Calculated properties

| crystal | system | method | remark | net GPC (Rh, 100 °C) [atoms/nm²] |
|---|---|---|---|---|
| Rh deposition on an Rh(111) substrate by thermal ALD with sequential exposures to RhF6 and then Zn(C2H5)2 | doses: 10 Pa for 2 s then 100 Pa for 10 s, with 5 s purges | a mean-field microkinetic model on rev-vdW-DF2 (worse than guessing on published processes) | this model missed its lab check; no growth of Rh; that may be false, as this functional puts deposition too far uphill; the outcome rests on a by-product's vapour pressure, which is very unsure | 0.061 |